Calculated properties

formula; space group; case; theory; remark; result
LiMg2InSe4; #31; manganese substitutional on magnesium; r2SCAN+rVV10 with HSE06 band edges; -; "number of unpaired electrons in the +1 charge state 4; number of unpaired electrons in the 0 charge state 5"
Ag2Ta4O11; #167; tantalum-on-silver antisite; r2SCAN with HSE06 band edges; further charges may be stable; "number of unpaired electrons in the +4 charge state 0.00; number of unpaired electrons in the +3 charge state 1; number of unpaired electrons in the +2 charge state 0.00"